DFT results

1. CsCl-type RuSc: DFT (r2SCAN) incompressibility 152 GPa